DFT-r2SCAN predicts that an In atom (bonded to 5 O; to 6 O without the defect; 2.62 Å from the defect) at an O vacancy (charge 0; the missing O was bonded to 2 In and 1 Ga; nearest metals Ga at 1.6 Å, In at 2.0 Å, In at 2.6 Å, In at 2.9 Å and In at 3.7 Å) in amorphous In-Ga oxide (In:Ga = 3:1) (remark: such values missed their lab check, which had only other elements; a learned potential made the glass) has a ¹¹⁵In quadrupolar coupling constant C_Q of 231 MHz and a quadrupolar asymmetry parameter ηQ of 0.41.
DD-RSH-CAM predicts that the Feᵢ defect in zinc-blende ZnSe (remark: a lower state may be missing; this method missed its lab check on levels) has a no-phonon line energy for hole trapping by the defect in charge state +1 of 2.14 eV, a Franck–Condon shift for hole capture at charge +1 of 0.45 eV, a luminescence band maximum for radiative capture of a hole by the defect with charge +1 of 1.70 eV and a spectral width of the emission at T = 300 K (h⁺ capture, initial q = +1) of 0.37 eV.
rev-vdW-DF2 predicts that a layer of surface-bound CN on a (110) slab of tetragonal MoSi₂ terminated by both Mo and Si atoms (1.25 nm² cell) has a work function at a coverage of 6.4 per nm² of 7.38 eV and a mean Bader partial charge summed over each adsorbate, at 6.4 adsorbates per square nanometer of -0.83 e.
DFT-PBEsol predicts that wurtzite GaN with Gd on 16.7% of the cation sites ((0001) film at +2% biaxial strain, one quasi-random Ga40Gd8N48 cell, uniform polarization reversal through the layered hexagonal structure) has a spontaneous polarization Ps (half the switched charge along c) of 111.9 μC cm⁻².
optB88-vdW//rev-vdW-DF2 gives CH₃C(C)CHC(CH₃)CH₂O* dissociation to CH₃C(C)CHC(CH₃)CHO* + H* at the (0001) surface of ruthenium (remark: not checked against measurements) a reaction energy for separately adsorbed reactants and products of -0.27 eV.
harmonic transition-state theory on RPBE//rev-vdW-DF2 gives the reaction MoO2Cl2* → MoOCl2* + O* on Mo(110) precovered with 10.7 O per nm² (1.12 nm² cell) (remark: the layer rearranges into a higher form than its reference, and a lower one may exist; an adsorbed state may be short-lived; it may split as it lands; the layer has a lower arrangement that the search missed; the barrier may be far too high, as the path may not begin at the reactant's lowest pose; may be too fast, as any rise to the separated fragments isn't counted) a log10 kf(200 °C) in s⁻¹ of 7.3, a log10 kf(300 °C) in s⁻¹ of 8.3 and a log10 kf(400 °C) in s⁻¹ of 8.9.
PBEsol + Boltzmann transport with a constant relaxation time gives KIn4 (I4/mmm) (r2SCAN structure) (remark: the same calculation in r2SCAN missed its lab check on Hall coefficients for a constant mean free path; the mean Hall coefficient's sign depends on the scattering that is assumed; so anisotropic that a polycrystal's value can lie far from the mean) an ordinary RH at 295 K (H ∥ a, low-field limit, negative if electron-like) of -0.814 ×10⁻¹⁰ m³/C, an ordinary Hall coefficient R0 in the low-field limit (T = 295 K, H ∥ c, negative for electrons) of 1.11 ×10⁻¹⁰ m³/C and an ordinary Hall effect (OHE) coefficient averaged over orientations at 295 K (weak field, negative for electrons) of -0.173 ×10⁻¹⁰ m³/C.
r2SCAN molecular dynamics predicts that one impact of a neutral 25 eV Ar atom on chlorinated monoclinic HfO2(-111), with 2.3 terminal Cl and 6.9 bridging Cl per nm² (incident along the normal, aimed at a point 0.1 Å from the highest atom, which is Cl, on a line that passes 0.07 Å from Cl 2.1 Å above the top and 0.70 Å from Hf 0.2 Å below the top, slab at 0 K, depths below the host's highest atom, negative above it) (remark: one trajectory, not a mean) has a kinetic energy of the projectile at t = 1.2 fs of 25.01 eV, a kinetic energy of the projectile at t = 7.1 fs of 24.90 eV, a kinetic energy of the projectile at t = 13.1 fs of 23.71 eV, a kinetic energy of the projectile at t = 19.4 fs of 16.45 eV, a kinetic energy of the projectile at t = 24.4 fs of 6.51 eV and a kinetic energy of the projectile at t = 39.8 fs of 0.21 eV.
DFT-r2SCAN gives the Si vacancy on the Ca/Si-terminated (001) surface of CrB-type CaSi (ideal cut) (remark: not checked against measurements; may not be converged with the cell's size; uses lower magnetic states in which it wasn't relaxed; this ideal face wouldn't be stable in equilibrium) a Vineyard prefactor for hopping along [100] of 13 THz and a TS imaginary frequency, magnitude, [100] direction of 1.7 THz.
ωB97M-V//ωB97X-D3(BJ) gives the gas-phase dissociative ionization e⁻ + InH3(SMe2) → InH3⁺ (as loosely held pieces) + Me2S + 2 e⁻ (remark: not checked against measurements) a thermodynamic threshold energy at 0 K of 10.29 eV.
r2SCAN+rVV10 gives In/Sb co-substituted rutile TiO₂ (4 In and 4 Sb per 8 f.u., each replacing one Ti) (lowest arrangement found, stress-free, space group P-421m, the ideal rutile cell's axes a ≤ b) (remark: this method missed its lab check; undoped rutile TiO2 comes out much too soft) a soft TO mode frequency for E ∥ a of 110 cm^-1, a soft-mode frequency along the b axis of 110 cm^-1, a polar soft-mode frequency ωSM along c of 277 cm^-1, a soft-mode fraction of the ionic dielectric constant along a of 0.14, a soft-mode share of the b-axis lattice permittivity of 0.14 and a soft-mode fraction of the ionic dielectric constant along c of 0.16.
DFT-r2SCAN gives an O atom (bonded to 3 Ga; to 4 Ga without the defect; 2.76 Å from the defect) at interstitial H (charge -1; as H on metal; nearest metals Ga at 1.6 Å, Ga at 1.9 Å, Ga at 2.8 Å, Ga at 2.9 Å and Ga at 2.9 Å) in amorphous Ga2O3 (remark: not checked against measurements; a learned potential made the glass; usually not the lowest form at this charge; without the cell's charged background, about 0.2 eV higher per unit of positive charge; with the core hole its sign may differ) an initial-state O 1s core-level shift (CLS) from the mean O binding energy in the defect-free film of -0.31 eV and a change in the atom's initial-state O 1s binding energy on introducing the defect of -0.21 eV.
scalar-relativistic r2SCAN gives the aluminum–calcium neutral-atom pair in isolation (lowest electronic state found, spin-unrestricted) a S² expectation value at an internuclear distance of 1.6 Å of 0.78, a S² expectation value at an internuclear distance of 1.8 Å of 3.76, a S² expectation value at an internuclear distance of 2 Å of 3.76, a S² expectation value at an internuclear distance of 2.2 Å of 3.75, a S² expectation value at an internuclear distance of 2.4 Å of 3.76 and a S² expectation value at an internuclear distance of 2.6 Å of 3.76.
DFT-r2SCAN gives a suspended (001)-oriented film, 0.84 nm in thickness, of nickel monosilicide (Pnma) (12 atomic layers, both faces Si-terminated and cut 0.59 Å above the next Ni layer, with 5.9 N atoms/nm² adsorbed in an ordered layer on the top face) a z(N) − z(highest film atom) of 0.58 Å, a smallest N adatom–Si nearest-neighbour separation of 1.77 Å and a smallest N adatom–Ni nearest-neighbour separation of 2.09 Å.
LC-ωPBE-D3(BJ)/SMD//B3LYP-D4 predicts that the aqueous cleavage of the Si-O bond of Si(OH)2F-OSiH3 (a cluster model of SiO2) by OH⁻ (1 further explicit water, etchant at 1 mol/L, associative path) (remark: this method missed its lab check; the change with temperature is unreliable; with so few waters the separated reactants lie too high, so the etchant seems too reactive) has a lg(k/s⁻¹) per bond from Eyring theory at 80 °C and c(etchant) = 1 mol/L of 5.3.
harmonic transition-state theory on rev-vdW-DF2 gives the dissociation of adsorbed CH₃CC into adsorbed CH₂CC and H on the Al/Rh-terminated RhAl(110) surface (remark: this method missed its lab check on barriers) a log10 kf(200 °C) in s⁻¹ of 1.8, a log10 kf(300 °C) in s⁻¹ of 3.7, a log10 kf(400 °C) in s⁻¹ of 5.1 and a log10 of the reverse rate coefficient in s⁻¹ per surface site at 300 °C, for unit coverages of the reacting species of 6.9.
r2SCAN+rVV10 gives one H2O molecule on free-standing monolayer h-BN with a triangular nine-atom hole (six B and three N) whose 9 rim atoms each carry one H (remark: the top lies outside the opening, and another way may avoid it) a ZPE corr. at the pass-through TS vs. free gas of 0.036 eV.
RPBE ΔSCF on r2SCAN+rVV10 geometries predicts that an F atom (in CF; bonded to C) of reacted CF2 (split into CF (on Ir and O) and F (on Ir)) on Ir(111), with a quarter layer of O in fcc hollows (2×2) (coverage 0.98 per nm²) (remark: not checked against measurements; other products may be lower) has a F 1s BE shift (after adding the work function of the surface without adsorbates, reference: F attached to C in CF₂ vapor) of -3.84 eV.
RPBE//rev-vdW-DF2 predicts that O₃* dissociation to O₂* + O* on Cl/Rh(111) with 6.0 Cl atoms/nm² (1.01 nm² cell) (remark: an adsorbed state may be short-lived; it may split as it lands; the saddle has no imaginary mode on a rigid slab; the saddle is mainly another motion than the bond's breaking) has an energy barrier for the surface reaction from the adsorbed initial state of 0.12 eV.
r2SCAN+rVV10 gives a free-standing ZrO₂ slab (parent phase: tetragonal P42/nmc, orientation: (112), cation layers: 8) (indexed on a 3.6 × 3.6 × 5.2 Å cell, with 5 H2O taken up on each face per 37 Å² cell) (remark: not checked against measurements; it may have no barrier to the lower form; only metastable) a layer-averaged cation Bader charge (cation layer 1 from the surface, mean of top and bottom) of 2.71 e, a layer-averaged cation Bader charge (cation layer 2 from the surface, mean of top and bottom) of 2.68 e, a layer-averaged cation Bader charge (cation layer 3 from the surface, mean of top and bottom) of 2.68 e and a layer-averaged cation Bader charge (cation layer 4 from the surface, mean of top and bottom) of 2.68 e.
DFT-r2SCAN predicts that the Bi_Si defect in sinoite (disilicon dinitride oxide) has a nearest-neighbour Bi–N distance, charge state 0 of 2.12 Å, a distance of the Bi atom from the lattice site, charge 0 of 0.43 Å, a nearest-neighbour Bi–N distance, charge state -1 of 2.18 Å, a distance of the Bi atom from the lattice site, charge -1 of 0.65 Å, a nearest-neighbour Bi–O distance, charge state -4 of 2.45 Å and a distance of the Bi atom from the lattice site, charge -4 of 1.50 Å.
ωB97M-V/SMD//B3LYP-D4 gives the attack of aqueous OH⁻ that breaks the Si–Si bond of the Si cluster model SiH₃-SiH₃ (3 further explicit waters, etchant at 1 mol/L, associative path) (remark: this method missed its lab check; the change with temperature is unreliable) a ΔG‡ at 80 °C (maximum rise in G from the reactants or any prior minimum) of 60.4 kJ mol⁻¹ and a lg(k/s⁻¹) per bond from Eyring theory at 80 °C and c(etchant) = 1 mol/L of 3.9.
ωB97X-D3(BJ) gives gaseous Te(SiH3)Cl⁻ (doublet, anion of: chloro(silyl)tellurium) a distance between Te and Si of 2.432 Å, a distance between Te and Cl of 2.911 Å and a Cl–Te–Si valence angle of 71 °.
RPBE//rev-vdW-DF2 gives Mo((CH3)3CNH)(NH) adsorbed on Mo/N-terminated β-Mo2N(001) (remark: the same calculation in rev-vdW-DF2 missed its lab check) a formation energy relative to Mo(s), CH₄(g), NH₃(g) and H₂(g) of 3.71 eV.